Computed values

a-InGaZnO₄, O atom (bonded to 1 In, 2 Ga and 1 Zn at 1.88 to 2.18 Å), defect-free quenched configuration #7 / HSE06 on r2SCAN geometries (remark: such values missed their lab check; a learned potential made the glass) / ¹⁷O quadrupolar coupling constant C_Q -3.31 MHz